Computed values

r2SCAN+rVV10 run on Br5PRb2 [I4mm] finished: n(Rb 4p) per atom summed over filled states = 6.0, DOS-weighted average of E − E_VBM over occupied Rb 4p states = -9.86 eV, n(P 3p) per atom summed over filled states = 2.6, n(Br 4p) per atom summed over filled states = 5.4, DOS-weighted average of E − E_VBM over occupied Br 4p states = -1.96 eV
r2SCAN+rVV10 run on SrIn4Se7 [Pmn21] finished: EFG Vzz (Sr) = -4.02 ×10²¹ V/m², asymmetry parameter of the electric field gradient at Sr = 0.37, Sr quadrupolar coupling magnitude = 29.6 MHz, highest pure quadrupole resonance frequency of strontium = 4.88 MHz
DFT (r2SCAN) run on Ag3Al6Ga2 [R-3m] (remark: metallic, and in good metals electrons carry most of the heat) finished: Pugh ratio (K/G) = 5.48, speed of sound (longitudinal) = 4.44 km/s, vt = 1.70 km/s, Debye-averaged speed of sound = 1.93 km/s, ΘD = 226 K, κph,min = 0.68 W m-1 K-1
DFT (r2SCAN) run on YPd2Zn4 [P42/mnm] finished: nearest-neighbour bond length d(Pd–Zn) = 2.55 Å, nearest-neighbour bond length d(Y–Pd) = 2.93 Å
DFT (r2SCAN) run on Hf2Pd3Sc [P4/mmm] finished: compression modulus = 123 GPa
DFT (r2SCAN) run on copper metavanadate [C2/c] finished: ΔHf = -2.12 eV/atom
DFT (r2SCAN) run on MgO5SiTi [P1] finished: inverse volume compressibility = 91.1 GPa
DFT (r2SCAN) run on Al2Pt2Rh [Cmmm] finished: V/N = 14.4 A^3/atom